According to DFT-PBEsol, the point defect Hf_Ti^0 in hafnium zirconium titanium nitride HfZrTiN3 in P3m1, No. 156 (24-atom host supercell) has an electronic density of states near the Fermi level (within about 0.4 eV) of 0.328 states/eV per atom.